DFT results

Crystal	Space group	System	Method	Remark	Arsenic-75 quadrupolar coupling constant C_Q [MHz]
zinc-blende GaAs	F-43m	O on As's site next to Si on As's site, charge -1, spin 1/2, about C1 symmetry, nucleus: As with 4 Ga at 2.44 to 2.47 Å, 2.47 Å from the atom with the most spin	PBEsol on HSE06 geometries	this charge is never the stable one; the sign means little, as η is near 1	-18.3